Simulation summary

crystal & symmetry & system & theory & remark & result \\
\hline
cubic ScAl & Pm$\bar{3}$m, no. 221 & $\mathrm{Sc_{i}}$ defect & PBEsol & the same calculation in r2SCAN missed its lab check on diffusion in compounds; its lowest form is Sc on Al's site plus Al interstitial; a lower path may exist & diffusion energy barrier 1.06 eV; diffusion activation energy Q, E$_{f}$ + E$_{m}$, stoichiometric composition at 300 °C 4.93 eV; E$_{m}$ relative to the lowest metastable minimum on the path 0.83 eV \\
orthorhombic yttrium monosilicide & Cmcm, no. 63 & $\mathrm{V_{Si}}$ defect & RPBE + transition-state theory with r²SCAN vibrations & the same calculation in r2SCAN missed its lab check on diffusion in compounds; a lower path may exist & log10(D$_{defect}$,b / cm² s⁻¹) at 300 °C -34.1 \\